Simulation summary

- unsupported (110) slab of rutile TiO2 (space group P42/mnm) containing 4 cation layers, 2 by 1 cell, each surface having taken up 4 H2O for every 38 Å²: r2SCAN on r2SCAN+rVV10 geometries (remark: not checked against measurements; these methods wrongly put other TiO2 phases below rutile) formation energy from bulk rutile (P42/mnm) and free H2O molecules at 0 K -210.1 meV per cation
- unsupported (110) slab of rutile GeO2 (space group P42/mnm) containing 4 cation layers, 2 by 1 cell, each surface having taken up 5 H2O for every 36 Å²: one-shot HSE06 on r2SCAN+rVV10 orbitals and geometries (remark: not checked against measurements) formation energy from bulk rutile (P42/mnm) and free H2O molecules at 0 K -203.4 meV per cation